{"compound": "C14H20CoSi2", "space_group": "P21", "method": "HSE", "calculated least direct gap [eV]": 2.33}
{"compound": "Sr2SnS4", "space_group": "Cmmm", "method": "HSE", "calculated least direct gap [eV]": 1.84, "calculated band gap with spin-orbit coupling [eV]": 1.83, "calculated least direct gap with spin-orbit coupling [eV]": 1.83}
{"compound": "C6H12O12·2H2O", "space_group": "P-1", "method": "r2SCAN+rVV10", "calculated least direct gap [eV]": 5.82}
{"compound": "TlSrScBr6", "space_group": "P-31c", "method": "HSE", "calculated least direct gap [eV]": 3.90, "calculated band gap with spin-orbit coupling [eV]": 3.68, "calculated least direct gap with spin-orbit coupling [eV]": 3.77}
{"compound": "C14H14BrNO2", "space_group": "Cc", "method": "r2SCAN+rVV10", "calculated least direct gap [eV]": 4.54}
{"compound": "ZnTeO3", "space_group": "Pbca", "method": "HSE", "calculated least direct gap [eV]": 4.91, "calculated band gap with spin-orbit coupling [eV]": 4.86, "calculated least direct gap with spin-orbit coupling [eV]": 4.86}
{"compound": "C10H5ClO3", "space_group": "P-1", "method": "r2SCAN+rVV10", "calculated least direct gap [eV]": 2.62}
{"compound": "Na2EuZnSb2", "space_group": "Pmc21", "method": "HSE", "calculated least direct gap [eV]": 0.26}
{"compound": "KNaCmTaO5", "space_group": "P4/nmm", "method": "HSE", "calculated least direct gap [eV]": 4.31, "calculated band gap with spin-orbit coupling [eV]": 4.03}
{"compound": "Li2PuSbS4", "space_group": "P2/m", "method": "HSE", "calculated least direct gap [eV]": 1.68}
{"compound": "RbNdSe4", "space_group": "P4/nbm", "method": "r2SCAN+rVV10", "remark": "4f levels left out", "calculated least direct gap [eV]": 1.62}
{"compound": "CsIBr6", "space_group": "C2/m", "method": "HSE", "calculated least direct gap [eV]": 1.89, "calculated band gap with spin-orbit coupling [eV]": 1.72, "calculated least direct gap with spin-orbit coupling [eV]": 1.72}